According to DFT (PBEsol), Ga3O4 in C2/m (compare: mixture) has a volume calculated with the PBEsol functional of 13.02 Å³/atom and an E_form at the PBEsol level of -1.829 eV/atom.
According to DFT (PBEsol), Mg6AgZn3 in P63mc (compare: mixture) has a volume calculated with the PBEsol functional of 19.13 Å³/atom and an E_form at the PBEsol level of -0.084 eV/atom.
At the DFT (PBEsol) level, La4InS3 in Pm-3m (compare: mixture) shows a volume calculated with the PBEsol functional of 26.86 Å³/atom and an E_form at the PBEsol level of -1.688 eV/atom.
According to DFT (PBEsol), CaCu2Al in P63/mmc (compare: mixture) has a volume calculated with the PBEsol functional of 18.77 Å³/atom and an E_form at the PBEsol level of -0.244 eV/atom.